Computed values

- Sr2NiPt (space group Amm2): DFT (r2SCAN) Sr 4d contribution to N(E_F) in states per eV per Sr atom 0.29, Ni 3d contribution to N(E_F) in states per eV per Ni atom 0.76, Pt 5d contribution to N(E_F) in states per eV per Pt atom 0.31
- Sc6PtGa5 (space group Cmmm): DFT (r2SCAN) interband ε_2 at 3 eV 15, interband ε_2 at 5 eV 10
- Sr2Rh4ZnGe3 (space group P-4m2): DFT (r2SCAN) Sr 4d contribution to N(E_F) in states per eV per Sr atom 0.32, Rh 4d contribution to N(E_F) in states per eV per Rh atom 0.40, Zn 3d contribution to N(E_F) in states per eV per Zn atom 0.011, Ge 4s contribution to N(E_F) in states per eV per Ge atom 0.046, Ge 4p contribution to N(E_F) in states per eV per Ge atom 0.37
- RePCl9 (space group P-1): r2SCAN+rVV10 shifted to the HSE06 gap principal refractive index at 589 nm (23° from a) 1.97, refractive index n for 589 nm light polarised at 28° to the c axis 1.99, index of refraction at 24° to the b-axis for a wavelength of 589 nm 2.03
- SrSnS2 (space group Pmc21): r2SCAN+rVV10 electron DOS effective mass 0.24 m_e, effective density of states in the conduction band at 300 K 3e+18 per cm³, energy separation to the next conduction band 0.47 eV, hole effective mass 0.37 m_e, density of states effective mass of holes 0.48 m_e, N_V (300 K) 8.3e+18 per cm³
- Mn3Sc3Se8 (space group R-3m): DFT (r2SCAN) avg. Bader vol. (Mn) 14.3 Å3, avg. Bader vol. (Sc) 10.7 Å3, avg. Bader vol. (Se) 32.6 Å3
- BaAg2SiO4 (space group I222): r2SCAN shifted to the HSE06 gap n_a(589 nm) 1.99, refractive index n_b at 589 nm 2.01, n_c(589 nm) 1.99
- Ba12MgAu6 (space group Im-3): DFT (r2SCAN) spin contribution to the total magnetic moment with SOC 0.97 μB per formula unit
- SrLuCuSe3 (space group Cmcm): hybrid DFT (HSE06) calculated minimum direct energy gap 2.18 eV, bandgap calculated with spin–orbit coupling (SOC) 1.88 eV
- V2InC (space group P63/mmc): DFT (r2SCAN) V 3d contribution to N(E_F) in states per eV per V atom 1.05, In 5s contribution to N(E_F) in states per eV per In atom 0.007, In 5p contribution to N(E_F) in states per eV per In atom 0.17, C 2p contribution to N(E_F) in states per eV per C atom 0.056
- MgAl10O16 (space group R3m): DFT (r2SCAN) in-plane (ab) electron effective mass 0.41 m_e, electron effective mass along the c axis 0.42 m_e
- ScPt2Si2 (space group C2/m): DFT (r2SCAN) incompressibility 169 GPa
- Sr4GaNbO8 (space group P21/c): DFT (r2SCAN) electron DOS effective mass 5.9 m_e, effective density of states in the conduction band at 300 K 3.6e+20 per cm³, energy separation to the next conduction band 0.00 eV, hole effective mass 8.1 m_e, density of states effective mass of holes 6.9 m_e, N_V (300 K) 4.6e+20 per cm³
- RbHgGa2I8 (space group P-3): r2SCAN+rVV10 hull distance 72 meV atom⁻¹, atomisation energy per atom 2.27 eV atom⁻¹, calculated density 4.81 g/cm³, formation energy with SOC -0.650 eV atom⁻¹
- V2FeRh3 (space group Cmmm): DFT (r2SCAN) (remark: metallic, and in good metals electrons carry most of the heat) Pugh's ratio B/G 1.95, longitudinal wave speed c_L 6.17 km s⁻¹, shear wave velocity 3.41 km s⁻¹, average sound speed v_avg 3.80 km s⁻¹, θ_D 476 K, minimum phonon thermal conductivity 1.3 W/m·K
- K2Li14Zr3O14 (space group Immm): DFT (r2SCAN) average electron effective mass 1.10 m_e